Computed values

- CsCdF3 (R-3m), barium-on-cesium substitution (Ba_Cs), (111) biaxial strain ε_∥ = +3% (ordered-cell indexing), 1 of 8 sublattice sites: revPBE (remark: doubtful: it includes the strain energy of another functional's geometry) substitution energy -1.38 eV
- MgTa2O6 (P42/mnm), (001) surface, 13.8 Å film: DFT (PBE) ionization energy 7.51 eV